DFT results

| crystal | space group | method | calculated E<sub>g</sub> (direct) [eV] |
|---|---|---|---|
| BaGeF<sub>2</sub>I<sub>2</sub> | R-3m | DFT (LDA) | 1.605 |